Simulation summary

1. La2SnN2S2 in P-6m2, at 2 GPa: r2SCAN computed band gap 0.0 eV
2. CuPt-ordered In0.5Ga0.5Sb, pressurized to 1 GPa: PBEsol lattice constant a 4.436 Å, lattice constant c 21.81 Å, density 5.738 g/cm³, mean distance to the nearest neighbour 2.677 Å, mean distance from the Sb site to its 4 nearest neighbours 2.721 Å
3. ordered Sn0.0625Ge0.0625Si0.875 in P-42m: LDA lattice constant a 5.484 Å, lattice constant c 10.96 Å, density 2.945 g/cm³, mean distance to the nearest neighbour 2.361 Å
4. STO in Amm2, +2% biaxial strain in (010), no Poisson relaxation: HSEsol computed band gap 3.5 eV [experiment: unstrained SrTiO3 (perovskite): band gap = 3.2 eV (approximate value)]